Computed values

Within HSE06+D3, Ga2SbP [I-42d] is found to have a magnetic moment of 0.0 μ_B/atom.
NbVP [#62] was studied in r²SCAN, where its magnetic moment equals 0.0 μ_B/atom.
Within r²SCAN, Ca2Ag5Zn5 [#47] is found to have a magnetic moment of 0.0 μ_B/atom.
Within r²SCAN, Y3RuGa3 [#12] is found to have a magnetic moment of 0.0 μ_B/atom.
Within r²SCAN, Ca3MgO4 [#65] is found to have a magnetic moment of 0.0 μ_B/atom.
Within r²SCANh, Mg8Cd15ZnS24 [#1] is found to have a magnetic moment of 0.0 μ_B/atom.
Sc4TiN4 [#166] was studied in r²SCAN, where its magnetic moment equals 0.0 μ_B/atom.
LiSr2NH2 [#62] was studied in r²SCAN, where its magnetic moment equals 0.0 μ_B/atom.
Within r²SCAN, UMoC2 [Pnma] is found to have a magnetic moment of 0.0 μ_B/atom.
Within r²SCAN, KCr3S5 [C2/m] is found to have a magnetic moment of 0.0 μ_B/atom.
Cs4PrSc3P8S28 [#5] was studied in HSEsol (remark: 4f moments left out), where its magnetic moment equals 0.0 μ_B/atom.
YSbSe3 [#62] was studied in HSE06+D3, where its magnetic moment equals 0.0 μ_B/atom.
V5Si4 [#92] was studied in r²SCAN, where its magnetic moment equals 0.2 μ_B/atom.
Within PBEsol, YHf3N4 [#166] is found to have a magnetic moment of 0.0 μ_B/atom.
Within r²SCAN+rVV10, Cs2S3 [#36] is found to have a magnetic moment of 0.0 μ_B/atom.
Within r²SCAN+rVV10, ZrTiAl [P63/mmc] is found to have a magnetic moment of 0.0 μ_B/atom.